Calculated properties

According to BEEF-vdW on rescaled rev-vdW-DF2 geometries, Al in place of one Pd atom 1.9 Å below the Pd(100) surface (remark: the same calculation in rev-vdW-DF2 missed its lab check on pure metals) has a substitutional energy of Al at the Pd site (μ_Al and μ_Pd from the pure solids) of -2.82 eV and a solute segregation energy (zero at the corresponding site 3.9 Å deep, negative where this site is more stable) of -0.09 eV. At the transition-state theory on ωB97M-V//r2SCAN+rVV10 level, the reaction H* + H* → H2(g) (recombinative desorption) at an adatom and the nearest rest atom (N-H and Ga-H) on H-covered 2×2 GaN(0001) with adsorbed N adatoms (periodic surface cell, 1.05 nm²) (remark: r2SCAN+rVV10 missed its lab check on barriers) shows a log10[k(700 °C)/s⁻¹] of -3.8, a log10[k(900 °C)/s⁻¹] of -0.8 and a log10[k(1100 °C)/s⁻¹] of 1.3. According to PBEsol ΔSCF on r2SCAN+rVV10 geometries, a Hf atom (in C6H20HfN3O3Sn; bonded to 2 O and 3 N) of the adsorbed product of the step Sn-O-H* + Hf(NMe2)4 → Sn-O-Hf(NMe2)3* + HNMe2 (earlier: SnCl4 binds at O-H and loses Cl as HCl, then H2O replaces the grafted group's Cl with OH, releasing HCl (three times)) on α-cristobalite SiO₂(101) with 4.9 Q³ silanols/nm² (coverage 0.61 × 10¹⁴ cm⁻²) (remark: its lab check passed, but had no case like this; its calibration, in a metal, may not carry over; the product may have lower forms; less sure for a transition metal in a compound) has a Hf 4f7/2 core-electron binding energy (CEBE) from the adsorbate-free substrate's vacuum level on a scale anchored to one measured line of 21.25 eV. According to PBEsol on HSE06 geometries, a Si–N defect pair (Si_Hf–Nᵢ) in baddeleyite-type HfO₂ (charge 0, spin 1/2, about C1 symmetry, nucleus: Hf with 7 O at 2.03 to 2.36 Å and 1 N at 2.77 Å, 2.77 Å from the atom with the most spin) (remark: this charge is never the stable one; the isotropic part lacks core polarization) has an isotropic component of the ¹⁷⁷Hf hyperfine tensor of 28.5 MHz and a ¹⁷⁷Hf dipolar HFC A_dip (A∥ = A_iso + 2A_dip) of 3.13 MHz.